DFT results

At the r2SCAN, Reuss's bound at 300 K level, Al₂CaSi₆O₁₆ (space group P1, #1) shows a BR (300 K, r2SCAN) of 20.4 GPa. At the r2SCAN+rVV10 level, the praseodymium chromium selenide PrCrSe₃ (space group Pnma, #62) shows a ρ of 6.47 g/cm^3 and a signed distance to the hull of all other phases (positive above) of -16 meV atom⁻¹. According to phonons at Γ and the response to a field (r2SCAN), the cesium zinc gold selenide CsZnAuSe₂ (space group Cmme, #67) has a static dielectric constant εs (AMSET input) of 9.6 and a ħω_po of 12 meV. According to r2SCAN+U, CuVO₇Se₂ (space group P2₁/c, #14) has a theoretical band gap of 0.91 eV. At the r2SCAN, static, by perturbation theory level, BaSrSm4O8 (space group Pmc21) shows a maximum co-polarised NLO coefficient d in the static limit of 0.10 pm/V and a powder average of the second-order non-linear coefficient d at zero frequency of 0.06 pm/V. According to Boltzmann equation in r2SCAN+rVV10, Sn₂Cd₂Sb₃P (space group C2, #5) (remark: without scattering by electrons) has a highest-to-lowest directional ratio of lattice thermal conductivity κl at 300 K obtained by solving the BTE with r2SCAN force constants of 1.04, a lowest principal lattice thermal conductivity at 300 K from the phonon Boltzmann equation with r2SCAN force constants of 4.32 W/m·K and an average lattice thermal conductivity at 300 K (r2SCAN+rVV10) of 4.39 W/m·K. According to r2SCAN meta-GGA, the (201) facet of Bi₅O₂S₅ (space group C2/m, #12) (remark: perhaps lowered by a distortion) has a surface energy of 0.20 J m⁻². According to r2SCAN meta-GGA, the Mg-In compound Mg₈In (space group C2/m, #12) has a ρ of 2.53 g/cm^3, a signed distance to the hull of all other phases (positive above) of 11 meV atom⁻¹, a cohesive energy per atom of 1.83 eV/atom and an electronic density of states at the Fermi level N(EF) of 0.34 per eV per atom.